Simulation summary

Within SevenNet-l3i5 (machine-learned potential), PbN3Br in P21/m is found to have a formation energy per atom of 0.0 eV/atom.